{"formula": "H4FeMnO4", "sg": "P2/m", "xc": "rVV10", "remark": "not the ground state", "magnetic moment [μB per atom]": 0.9}
{"formula": "FeSe", "sg": "P63/mmc", "case": "(11-20) surface, 5.6 Å film", "xc": "r2SCAN", "magnetic moment [μB per atom]": 1.3}
{"formula": "CoNiCu(110)", "sg": "I4mm", "case": "8.8 Å film", "xc": "r2SCAN", "magnetic moment [μB per atom]": 0.9}
{"formula": "CoPtAuCu(110)", "sg": "Pmm2", "case": "8.9 Å film", "xc": "PBEsol", "magnetic moment [μB per atom]": 0.6}
{"formula": "B2 CoFe(110)", "sg": "Pm-3m", "case": "12.1 Å film", "xc": "WC", "magnetic moment [μB per atom]": 2.3}
{"formula": "Cr2SbTe(11-20)", "sg": "P-6m2", "case": "4.0 Å film", "xc": "HSEsol", "magnetic moment [μB per atom]": 1.8}
{"formula": "MnSiSb2", "sg": "P3m1", "xc": "PBEsol", "magnetic moment [μB per atom]": 0.9}
{"formula": "PdNi(001)", "sg": "Pmmn", "case": "5.4 Å film", "xc": "vdW-DF-cx", "magnetic moment [μB per atom]": 0.6}
{"formula": "CsVBr3(11-20)", "sg": "P6_3/mmc", "case": "11.2 Å film", "xc": "PBEsol", "remark": "not the ground state", "magnetic moment [μB per atom]": 0.6}
{"formula": "LiFe6Ge4(0001)", "sg": "R-3m", "case": "19.1 Å film", "xc": "r2SCAN+rVV10", "magnetic moment [μB per atom]": 1.2}
{"formula": "RhCo4Ni2(11-20)", "sg": "R3m", "case": "6.4 Å film", "xc": "PBE", "magnetic moment [μB per atom]": 1.3}
{"formula": "Fe3CoNi3", "sg": "Imm2", "xc": "PBEsol", "magnetic moment [μB per atom]": 1.6}